DFT results

Hf5SSe4Te5 [P3m1], on the lattice of Pt5SSe4Te5
functional: HSE06
density of states within about 0.4 eV of the Fermi level: 0.159 states/eV per atom

CuHSe [Ama2]
functional: r²SCAN
energy of formation: -0.04 eV/atom